Calculated properties

Task: estimate the PET-OMat-S (machine-learned potential) result for Ta3Re3S11Cl (P1, #1) (middle impurity pair) (remark: doubtful: it includes the strain energy of another functional's geometry).
Answer: interaction energy of the pair (negative for attraction) 0.420 eV

Q: What does r2SCAN+SOC give for a (110) slab of Ca2PtPd (Fm-3m, #225) (film thickness 7.3 Å)?
A: The work function is 3.32 eV.

Q: What does r2SCAN meta-GGA give for Ti2RuNiGe2 (Pmn2_1, #31)?
A: The density of states within about 0.4 eV of the Fermi level is 0.634 states/eV per atom.

Q: What does DFT (PBEsol) give for Sb substituting for Si (4-fold site) in La2Pd4AgSi3 (P-4m2) (1 in 12)?
A: The substitution energy is -0.53 eV.

Task: estimate the DFT (PBEsol) result for Hf3CuC (Cmcm, #63).
Answer: density of states within about 0.2 eV of the Fermi level 0.474 states/eV per atom, shear modulus (Hill average) 83.36 GPa, Young's modulus (Hill average) 212.8 GPa, Poisson's ratio (Hill average) 0.276, longitudinal speed of sound in a polycrystal 4.616 km/s and transverse speed of sound in a polycrystal 2.566 km/s

Q: What does PET-OMAD-S (machine-learned potential) give for Hf5NbRu4 (P4/mmm)?
A: The elastic constant C44 is 72.43 GPa, the Poisson's ratio (Hill average) is 0.295, the longitudinal speed of sound in a polycrystal is 4.548 km/s, the transverse speed of sound in a polycrystal is 2.451 km/s and the elastic Debye temperature is 316.4 K.

Q: What does BEEF-vdW give for lead at the silver position in ordered Ag2S0.5Se0.5 (P4mm, #99) (on 1 of 16 sublattice sites) (remark: doubtful: the moment doesn't fit the electron count, so bands are partly filled on this k-mesh)?
A: The calculated widest gap near the Fermi level is 0.290 eV and the calculated gap between filled and empty levels is 0.000 eV.

Task: estimate the vdW-DF-cx result for a neutral Ga vacancy (site 2 of 3) in Ga3Al4As6Sb (Imm2) (28-atom cell, from the pure elements) (remark: doubtful: it includes the strain energy of another functional's geometry).
Answer: formation energy 3.20 eV